{"compound": "LiCeCu2P2", "system": "(11-20) film, approximately 8 Å thick, with Lu on the outermost Ce sites", "method": "PBEsol", "mean distance to the closest neighbouring atom [angstrom]": 2.417, "geometric thickness (center to center of the outermost atoms) [angstrom]": 6.068, "d_NN between a substituted site and the rest of the film [angstrom]": 2.658}
{"compound": "W7Ag(010) slab", "space_group": "Cmmm, No. 65", "system": "8.9 Å thick", "method": "r2SCAN", "mean distance to the closest neighbouring atom [angstrom]": 2.669, "film thickness measured between the outermost atomic centers [angstrom]": 6.981, "minimum atomic pair distance r_min [angstrom]": 2.561}